Computed values

compound, case, method, result
prereaction complex for gas-phase formation of AlFI2 and HF from AlF2I and HI by protonolysis, S = 0, ωB97X-D3(BJ), Al-F distance (bond that the reaction breaks) 1.65 Å; Al-F Mayer bond order (bond that the reaction breaks) 1.10; H-I distance (bond that the reaction breaks) 1.61 Å; H-I Mayer bond order (bond that the reaction breaks) 0.96; Al-I distance (bond that the reaction forms) 2.76 Å; Al-I Mayer bond order (bond that the reaction forms) 0.44
the gas-phase abstraction AlF3 + GeH3 → AlF2 + GeH3F, -, ωB97X-D3(BJ), Al-F distance (reacting bond in the first reactant) 1.64 Å; Al-F Mayer bond order (reacting bond in the first reactant) 1.15; Hirshfeld charge on the Al in the first reactant 0.86 e
intermediate in the gas-phase exchange of ligands between AlF3 and BBr3 to give AlBrF2 and BBr2F, "spin multiplicity 1, containing both the breaking and the forming bonds", ωB97X-D3(BJ), Al-F distance (bond that the reaction breaks) 1.83 Å; Al-F Mayer bond order (bond that the reaction breaks) 0.58; B-Br distance (bond that the reaction breaks) 2.21 Å; B-Br Mayer bond order (bond that the reaction breaks) 0.69; Al-Br distance (bond that the reaction forms) 2.35 Å; Al-Br Mayer bond order (bond that the reaction forms) 0.80
an intermediate of the gas-phase ligand exchange Nb(CH3)3F2 + Al(CH3)3 → Nb(CH3)4F + Al(CH3)2F, "singlet, with both the old and the new bonds", ωB97X-D3(BJ), Al-F distance (bond that the reaction forms) 1.82 Å; Al-F Mayer bond order (bond that the reaction forms) 0.53